{"compound": "tetragonal Cu₂Bi₂O₂SeS", "space_group": "P4mm, no. 99", "system": "n-type conduction", "method": "r2SCAN+SOC", "remark": "The undoped crystal's own electrons and holes change the coefficient by 10 μV/K or more up to 10¹⁹ per cm³ at 600 K and up to 10¹⁹ at 900 K, and the second set's often at heavier doping and lower temperature too. Those values hang on the gap, and on giving electrons and holes the same relaxation time. r2SCAN usually makes a gap too narrow. HSE06 gives these bands a gap of 0.82 eV", "S (900 K, doping 1e+18 cm⁻³) [μV/K]": -146, "S (900 K, doping 1e+19 cm⁻³) [μV/K]": -173, "S (900 K, doping 1e+20 cm⁻³) [μV/K]": -187, "S (900 K, doping 1e+21 cm⁻³) [μV/K]": -104}
{"compound": "Nb9VO25", "space_group": "I-4", "system": "holes", "method": "HSE06+SOC", "S (900 K, doping 1e+18 cm⁻³) [μV/K]": 788, "S (900 K, doping 1e+19 cm⁻³) [μV/K]": 590, "S (900 K, doping 1e+20 cm⁻³) [μV/K]": 392, "S (900 K, doping 1e+21 cm⁻³) [μV/K]": 202}